First-principles data

Within r2SCAN meta-GGA, an O vacancy occupied by a single H atom in amorphous In-Ga-Zn-O (In:Ga:Zn = 1:1:2) (averaged over sites, EF = CBM, ½O2 and ½H2 references) (remark: a learned potential made the glass; not checked against measurements; some of its traps are shallow in r2SCAN, and may ionise in a larger cell) is found to have an E_f (q = -1) of 4.64 eV. Within transition-state theory with Eckart tunneling on ωB97M-V//ωB97X-D3(BJ), the gas-phase reaction HfCp2Cl2 + cyclo[CH2SiH2CH2SiH2] → Hf(CH2SiH2CH2SiH2Cl)Cp2Cl (second reactant: a molecular model of a carbosilane ring of two Si; surface modeled: a low-k organosilicate) (remark: not checked against measurements; another of the model's groups binds in the highest saddle, which may lie too low) is found to have a log10 of the reaction efficiency k/k_coll at 100 °C in the high-pressure limit of -29.1, a log10 of the reaction efficiency k/k_coll at 200 °C in the high-pressure limit of -24.3, a log10 of the reaction efficiency k/k_coll at 300 °C in the high-pressure limit of -21.2 and a log10 of the reaction efficiency k/k_coll at 400 °C in the high-pressure limit of -19.1. the H2 adsorption complex on OH-covered amorphous InGaZnO4, with 6.9 OH groups/nm² (intact molecule, surface coverage 0.86 nm^-2) was studied in rev-vdW-DF2//r2SCAN+rVV10 (remark: not checked against measurements; one small patch, and a learned potential made the glass; the surface is metastable, as it has a lower form), where its adsorption energy (negative if bound) equals -0.11 eV. near-interface N vacancy in Si3N4/Si(001) (within a-Si3N4, 2.4 Å beyond interface 1, first shell of 3 Si) was studied in r2SCAN meta-GGA (remark: one site in one model; includes a wider rearrangement of the stack; not converged with the cell's size; the same calculation in HSE06 missed its lab check), where its disproportionation energy U_eff for 2 D^q → D^(q+1) + D^(q−1), q = 0 equals -1.32 eV. the aqueous cleavage of the Ge-O bond of Ge(GeH3)3-OH (a cluster model of germanium) by HF2⁻ (3 additional explicit H₂O, etchant at 1 mol L⁻¹, associative reaction path) was studied in LC-ωPBE-D3(BJ)/SMD//B3LYP-D4 (remark: this method missed its lab check; the change with temperature is unreliable), where its log10 of the reaction rate per bond in 1/s from the Eyring equation at 80 °C with 1 M etchant equals 2.9. Copper substituting for carbon (Cu_C) in 4H-SiC (space group P63mc) (4H polytype, quasi-cubic C site, charge q = 0, spin moment 3 μB, isotropic average) was studied in HSE06 (partly with r2SCAN force constants) + T-matrix and Boltzmann transport (remark: the same calculation in r2SCAN missed its lab check; leaves out scattering by the defect's spin or reorientation; from a small supercell, whose images affect the defect strongly), where its lattice contribution to the thermal conductivity at 300 K with 1 × 10¹⁷ defects per cm³ equals 466 W/(m K), its phonon heat conductivity for 1 × 10¹⁸ defects per cubic centimetre at 300 K equals 435 W/(m K), its phononic thermal conductivity at 300 K with 1 × 10¹⁹ defects per cubic centimetre equals 340 W/(m K) and its lattice contribution to the thermal conductivity at 300 K with 1 × 10²⁰ defects per cm³ equals 176 W/(m K). Within HSE06 hybrid DFT, chromium substituting for silicon (Cr_Si) in α-quartz SiO2 (lowest-energy configuration for each charge state) (remark: the supercell may bias an open shell's anisotropy; not checked against measurements) is found to have a strain derivative of the defect formation energy, dE_f/dε, for biaxial tension in the (001) plane, q = -1, EF at the VBM of -85 meV/%, a lowest slope of formation energy vs. tensile strain among defect orientations, uniaxial stress along [100], charge -1, Fermi level at the valence band maximum of -58 meV/% and a strain coefficient of the formation energy (tension positive) for uniaxial loading along [100] with free lateral relaxation, most positive over orientations, charge -1, Fermi level at EV of -6 meV/%. An O atom (bonded to 1 In, 1 Ga and 2 Zn; 3.90 Å from the defect) at an O vacancy holding two H (charge +2; as one H on metal and a hydroxyl; the missing O was bonded to 1 In and 2 Ga; nearest metals Ga at 2.0 Å, In at 2.0 Å, Ga at 2.5 Å, Zn at 3.5 Å and Ga at 3.5 Å) in non-crystalline In–Ga–Zn oxide with [In]:[Ga]:[Zn] = 2:3:1 was studied in r2SCAN meta-GGA (remark: such values missed their lab check; a learned potential made the glass), where its ¹⁷O quadrupole coupling C_Q (eQV_zz/h) equals 2.74 MHz and its quadrupolar asymmetry equals 0.81. Within HSE06-D3(BJ), the band of the bend of NH bonded to two Si (the lower in wavenumber of 2 such; one mode per cell) at the reacting site before the step N-H* + SiMe3Cl → N-SiMe2Cl* + CH4 on NH2/NH-terminated β-Si3N4(0001) (6.0 NH2 nm⁻², 6.0 NH nm⁻²) (cell covering 1.5 square nanometres) (remark: such values missed their lab check in r2SCAN+rVV10; less sure, as it couples to atoms that were held) is found to have an ω_harm of 784 cm⁻¹. Within r2SCAN meta-GGA, an O atom (neighbours Ga at 1.86 Å (which has 4 O), Ga at 1.87 Å (3 O), Ga at 1.91 Å (4 O); 3.36 Å from the defect) at an O vacancy holding one H (charge 0; as H on metal; the missing O was bonded to 3 Ga; nearest metals Ga at 1.7 Å, Ga at 2.0 Å, Ga at 2.2 Å, Ga at 3.0 Å and Ga at 3.4 Å) in a-Ga2O3 (remark: a learned potential made the glass; this form is never the stable one in HSE06) is found to have a s-channel spin population in the atom's projector augmented-wave sphere of 0.008 electrons and a p component of the local spin magnetization in the PAW sphere of 0.060 electrons. the bond-breaking step that turns adsorbed CH2NCH2 into adsorbed CH2NCH plus hydrogen adatom on Ni/Si-terminated NiSi(111) was studied in harmonic transition-state theory on rev-vdW-DF2 (remark: this method missed its lab check on barriers), where its log10 kf(200 °C) in s⁻¹ equals 2.0, its log10 kf(300 °C) in s⁻¹ equals 3.9, its log10 kf(400 °C) in s⁻¹ equals 5.4 and its log10 kb (s⁻¹ per site, unit coverages) at 300 °C equals 4.1. Within ωB97M-V//ωB97X-D3(BJ), SF4CF3⁻ formation by gas-phase elimination of atomic F from CF3SF5⁻ (parent molecule: trifluoromethylsulfur pentafluoride) (remark: not checked against measurements) is found to have a dissociation energy D_0 of 1.54 eV. RuO4 adsorbate on a bare m-WO3(001) slab (intact molecule, surface coverage 0.92 nm^-2) was studied in rev-vdW-DF2//r2SCAN+rVV10 (remark: not checked against measurements), where its adsorption energy (negative if bound) equals -0.60 eV. Within LAK ΔSCF on r2SCAN geometries, an O atom (neighbours Ga at 1.85 Å (which has 4 O), Ga at 1.85 Å (4 O), Ga at 2.04 Å (6 O); 2.68 Å from the defect) at an O vacancy (charge +2; the missing O was bonded to 2 In and 1 Ga; nearest metals In at 2.4 Å, Ga at 2.6 Å, Ga at 2.8 Å, In at 3.0 Å and Ga at 3.2 Å) in non-crystalline In–Ga–Zn oxide with [In]:[Ga]:[Zn] = 1:2:1 (remark: not checked against measurements; a learned potential made the glass; without the cell's charged background, about 0.2 eV higher per unit of positive charge) is found to have an oxygen 1s core-level binding energy minus its mean value in the film without defects of 0.65 eV. a neutral Mn atom interacting with a neutral Br atom in vacuum (state: lowest found, energy reference: free atoms) was studied in scalar-relativistic CCSD(T) (remark: not checked against measurements), where its interaction potential at an internuclear distance of 2 Å equals -1.715 eV. Within r2SCAN meta-GGA, diffusion of interstitial boron in TaN (space group P-6m2) (stable configuration: substitutional B on the N sublattice plus the ejected N atom) (remark: not checked against measurements; the path seems to pass a lower site, so the real barrier is higher; reaching this path from the most stable site may cost more) is found to have a diffusion barrier in the (001) plane without zero-point correction of 0.61 eV and a zero-point-corrected activation energy for migration in the (001) plane of 0.58 eV.